evGW0@r2SCAN gives YAgS2 [#113] (fixed YAgSe2 cell) a theoretical VBM–CBM gap of 2.39 eV.
hybrid DFT (HSE06) gives RbIrTe2 [#164] a theoretical VBM–CBM gap of 1.56 eV.
hybrid DFT (HSE06) gives Ti2Nb2CN3 [P4mm] a theoretical VBM–CBM gap of 0.00 eV.
DD-RSH-CAM predicts that CB4Cl6O [#160] (at 1.5 gigapascals) has a theoretical VBM–CBM gap of 7.12 eV.
HSEsol predicts that ScAgHfS4 [#74] has a theoretical VBM–CBM gap of 1.47 eV.
hybrid DFT (HSE06) predicts that La4Mg3Ga [#166] (uniaxial strain ∥ [1-100]: +3%) has a theoretical VBM–CBM gap of 0.00 eV.
DFT (LDA) gives In2AlAsSb2 [#156] ((0001) in-plane biaxial strain of -1%) a theoretical VBM–CBM gap of 0.00 eV.
evGW0@PBEsol predicts that LiZn2InO4 [#121] has a theoretical VBM–CBM gap of 2.80 eV.
WC predicts that Ga2AlPAs2 [#156] has a theoretical VBM–CBM gap of 0.96 eV.
B1WC gives Ag2HgGeTe4 [#82] (+1.5% equibiaxial strain in (001), other strain components zero) (remark: doubtful: the gap is so narrow that the bands may be crossed or inverted) a theoretical VBM–CBM gap of 0.13 eV.
PBEsol0 predicts that B2Ga2Al3Sb7 [#160] has a theoretical VBM–CBM gap of 0.75 eV.
B1WC gives ClBr [#14] a theoretical VBM–CBM gap of 2.63 eV.
r2SCAN+rVV10 gives CdPbSSe [P-6m2] a theoretical VBM–CBM gap of 0.90 eV.
B3LYP gives Be3MgS3Se [#156] a theoretical VBM–CBM gap of 4.75 eV.
DFT (LDA) gives Ti3AsN2 [#194] a theoretical VBM–CBM gap of 0.00 eV.
v2-sregTM predicts that HfPtSSe3 [#156] (at 6 gigapascals) has a theoretical VBM–CBM gap of 0.00 eV.